{"formula": "amorphous In-Zn oxide (In:Zn = 2:1)", "case": "O atom (neighbours In at 2.07 Å (which has 5 O), In at 2.10 Å (5 O), In at 2.13 Å (5 O); 2.63 Å from the defect) at an O vacancy (charge 0; the missing O was bonded to 3 In and 1 Zn; nearest metals In at 1.6 Å, In at 2.1 Å, In at 2.4 Å, Zn at 2.7 Å and In at 3.7 Å)", "xc": "r2SCAN with a full core hole", "remark": "such values missed their lab check; a learned potential made the glass; it may ionize in a larger cell", "O K-edge XANES onset shift (same atom, with defect minus without) [eV]": 0.01, "shift in the center of gravity of the O K-edge absorption relative to the same atom without the defect [eV]": 0.12}
{"formula": "amorphous In-Ga-Zn-O (In:Ga:Zn = 2:1:3)", "case": "O atom (neighbours Zn at 1.93 Å (which has 4 O), Zn at 1.96 Å (4 O), Zn at 2.00 Å (4 O), In at 2.29 Å (5 O); 2.48 Å from the defect) at an O vacancy (charge +2; the missing O was bonded to 1 In, 1 Ga and 2 Zn; nearest metals Zn at 2.1 Å, Zn at 2.1 Å, In at 2.4 Å, Ga at 2.6 Å and In at 3.0 Å)", "xc": "r2SCAN with half a core hole", "remark": "such values missed their lab check; a learned potential made the glass", "O K-edge XANES onset shift (same atom, with defect minus without) [eV]": 0.02, "shift in the center of gravity of the O K-edge absorption relative to the same atom without the defect [eV]": 0.07}
{"formula": "amorphous In-Ga-Zn-O (In:Ga:Zn = 2:3:1)", "case": "O atom (of a hydroxyl; neighbours Ga at 1.88 Å (which has 4 O), Ga at 1.95 Å (5 O); H at 1.011 Å; 1.01 Å from the defect) at interstitial H (charge +1; as a hydroxyl; nearest metals Ga at 2.3 Å, Ga at 2.5 Å, Ga at 2.5 Å, Ga at 2.9 Å and Zn at 3.0 Å)", "xc": "LAK with a full core hole on r2SCAN geometries", "remark": "such values missed their lab check; a learned potential made the glass; includes a lasting rearrangement of the glass", "O K-edge XANES onset shift (same atom, with defect minus without) [eV]": 2.14, "shift in the center of gravity of the O K-edge absorption relative to the same atom without the defect [eV]": 1.55}
{"formula": "a-InGaZnO4 model prepared by cooling at 270 K/ps", "case": "O atom (of a hydroxyl; neighbours Ga at 1.85 Å (which has 4 O), Zn at 2.00 Å (4 O); H at 0.974 Å; 0.97 Å from the defect) at interstitial H (charge +1; as a hydroxyl; nearest metals Ga at 2.4 Å, Zn at 2.5 Å, Ga at 3.2 Å, Ga at 3.3 Å and In at 3.4 Å)", "xc": "r2SCAN with a full core hole", "remark": "such values missed their lab check; a learned potential made the glass", "O K-edge XANES onset shift (same atom, with defect minus without) [eV]": 2.63, "shift in the center of gravity of the O K-edge absorption relative to the same atom without the defect [eV]": 0.90}
{"formula": "amorphous indium-zinc oxide (1:2 In:Zn)", "case": "O atom (neighbours Zn at 1.89 Å (which has 3 O), Zn at 1.96 Å (4 O), Zn at 2.00 Å (4 O), Zn at 2.05 Å (4 O); 3.11 Å from the defect) at an O vacancy (charge 0; the missing O was bonded to 2 In and 2 Zn; nearest metals In at 1.5 Å, Zn at 1.9 Å, Zn at 2.4 Å, In at 2.5 Å and Zn at 2.9 Å)", "xc": "r2SCAN with a full core hole", "remark": "such values missed their lab check; a learned potential made the glass; includes a lasting rearrangement of the glass", "O K-edge XANES onset shift (same atom, with defect minus without) [eV]": -0.33, "shift in the center of gravity of the O K-edge absorption relative to the same atom without the defect [eV]": 0.01}
{"formula": "amorphous gallium-zinc oxide (1:5 Ga:Zn)", "case": "O atom (neighbours Zn at 1.95 Å (which has 4 O), Zn at 1.97 Å (4 O), Zn at 1.99 Å (4 O), Zn at 2.01 Å (4 O); 2.16 Å from the defect) at an O vacancy (charge +2; the missing O was bonded to 4 Zn; nearest metals Zn at 2.1 Å, Zn at 2.4 Å, Zn at 2.5 Å, Zn at 2.5 Å and Zn at 3.0 Å)", "xc": "r2SCAN with half a core hole", "remark": "such values missed their lab check; a learned potential made the glass", "O K-edge XANES onset shift (same atom, with defect minus without) [eV]": 0.00, "shift in the center of gravity of the O K-edge absorption relative to the same atom without the defect [eV]": -0.28}